monoclinic As2Se3 (010)/cubic GaSb (110) by r²SCAN+rVV10 → separation work 0.358 J/m², shortest nearest-neighbor distance across the interface 2.59 Å, interface dipole (ID) -0.00215 eV
hexagonal VB2 (10-12)/cubic TiC (100) by r²SCAN+rVV10 → separation work 4.09 J/m², shortest nearest-neighbor distance across the interface 1.66 Å, Φ(film) − Φ(substrate) -0.716 eV
P6/mmm HfB2(0001) on R-3 CaSnO3(0001) by r²SCAN+rVV10 (remark: this method failed a lab check: work of separation) → separation work 2.34 J/m²
cubic Ar (100)/cubic MgS (100) by r²SCAN+rVV10 with HSE06 band edges → valence band offset Ev(film) − Ev(substrate) -5.35 eV, conduction band offset Ec(film) − Ec(substrate) 1.23 eV
tetragonal CaC4O4 in I41/amd by r²SCAN+rVV10 → E_form -1.2 eV per atom
film of Cu (111) on Ti2N (101) (anti-rutile structure) by r²SCAN+rVV10 → ideal work of separation (W_sep) 2.84 J/m², min(W_sep, 2γ_metal) 2.84 J/m², contact angle 57.7 deg, interfacial spacing d 2.06 Å
cubic HfN (100)/tetragonal Rb2HgO2 (001) Schottky contact, coincidence cell 2 by r²SCAN+rVV10 with HSE06 band edges (remark: this method failed a lab check: a barrier's change between two metals on one substrate) → n-type Schottky barrier height 0.764 eV, p-type Schottky barrier height 2.63 eV
orthorhombic OsP2 (010)/cubic Si (111), coincidence cell 2 by r²SCAN+rVV10 with HSE06 band edges → valence band offset Ev(film) − Ev(substrate) -0.964 eV, conduction band offset Ec(film) − Ec(substrate) -0.703 eV
hexagonal CdS (10-10)/orthorhombic Ca2Ge (001) by r²SCAN+rVV10 with HSE06 band edges → valence band offset Ev(film) − Ev(substrate) -2.46 eV, conduction band offset Ec(film) − Ec(substrate) -0.964 eV
Al0.75In0.25N/AlN heterostructure on GaN(0001) by HSE06 + spin-orbit coupling → conduction band offset Ec(second layer) − Ec(first layer) 1.26 eV, calculated band gap Eg of the first layer 3.57 eV, calculated band gap Eg of the second layer 5.08 eV
hexagonal ZrNi3 (0001)/cubic PbSe (111) Schottky contact by r²SCAN+rVV10 with HSE06 band edges (remark: this method failed a lab check: a barrier's change between two metals on one substrate) → p-type Schottky barrier height 0.800 eV
orthorhombic La3TaO7 (110)/hexagonal PbI2 (0001) [4H polytype] by r²SCAN+rVV10 with HSE06 band edges → valence band offset Ev(film) − Ev(substrate) -0.149 eV, conduction band offset Ec(film) − Ec(substrate) 2.58 eV
amorphous SiO2/HfO2 with an oxide layer of 75% Gd and 25% Ba by r²SCAN (remark: a learned potential made the glass) → threshold-voltage change (ΔVTH) -0.857 V, added stack thickness Δt 2.76 Å, (E − E_crystalline oxide) per cation -0.514 eV
tetragonal AlGaAs2 (100) [zincblende (110)]/tetragonal CuAlSe2 (101), coincidence cell 3 by r²SCAN+rVV10 with HSE06 band edges → valence band offset Ev(film) − Ev(substrate) 0.380 eV, conduction band offset Ec(film) − Ec(substrate) -0.180 eV
cubic GaP (100)/tetragonal Cu2ZnGeS4 (001) by r²SCAN+rVV10 → separation work 1.70 J/m², shortest nearest-neighbor distance across the interface 2.21 Å, interface dipole (ID) 0.822 eV
face-centered cubic Pb (111)/α-W (110), coincidence cell 2 by r²SCAN+rVV10 → separation work 2.34 J/m², shortest nearest-neighbor distance across the interface 2.87 Å, Φ(film) − Φ(substrate) -1.23 eV